First-principles data

r²SCAN gives a Ge-on-Zr substitution in monoclinic ZrO2 [#14] (zero net charge) an on-site spring constant k_min of germanium in the most compliant direction of 16.1 eV/Å², an on-site IFC of Ge (intermediate axis) of 21.5 eV/Å² and a largest eigenvalue of the on-site force-constant matrix of Ge of 25.0 eV/Å².